compound & symmetry & measured & functional & E_f [eV per atom] \\
\hline
luberoite (Pt5Se4) & - & formation enthalpy -265.4 kJ/mol (298 K) & r2SCAN, corrected for spin-orbit coupling & -0.35 \\
rock-salt lead(II) sulfide & - & formation enthalpy -100.4 kJ/mol, or -0.5203 eV/atom (298 K) & revPBE+D3 & -0.61 \\
A15 Nb3Au & - & - & HSEsol & -0.13 \\
dicalcium cuprate & Immm, No. 71 & - & GGA-PBEsol & -2.26 \\